Q: What does optB88-vdW//rev-vdW-DF2 give for Ta(N(CH3)2)5 adsorbed on N-terminated ε-TaN(10-11) (remark: the same calculation in rev-vdW-DF2 missed its lab check; some starts fell apart, so it may be short-lived)?
A: The ΔE$_{ads}$ (negative for stable adsorption) is -2.83 eV and the energy of formation from Ta(s), CH$_{4}$(g), NH$_{3}$(g) and H$_{2}$(g) is 5.20 eV.

Q: What does rev-vdW-DF2//r²SCAN+rVV10 give for MeOH adsorbed on chlorinated monoclinic HfO2(-111), with 2.3 terminal Cl and 6.9 bridging Cl per nm² (adsorbed without dissociation, 0.76/nm²) (remark: not checked against measurements)?
A: The binding energy to the surface (negative if bound) is -0.44 eV.